Computed values

Formula; Space group; Case; Theory; Result; measured
RbSb2O5F; I-4m2; -; HSE06; calculated band gap E_g 3.32 eV; -
TaBaO2F3; P21; -; r2SCAN+rVV10; K_0 56 GPa; -
Cs2CuSb (cesium copper antimonide); Cmcm; temperature: 600, doping: 20; r²SCAN; "n-type N_v*K* at 600 K and a carrier density of 10²⁰ cm⁻³ 5.8; peak σS² along the most favorable axis relative to σS² along the least favorable axis at equal n-type doping (600 K) 2.4; Fermi surface complexity factor at 600 K for a hole concentration of 10²⁰ cm⁻³ 0.7; best-to-worst-axis S²σ ratio at 600 K, at the hole concentration that maximizes the best-axis S²σ 9.2"; -
intermetallic ZrNb3; Cmme; -; r²SCAN; calculated band gap E_g 0.00 eV; Zr0.25Nb0.75 (alloy): band gap = 0 eV (metallic, no gap)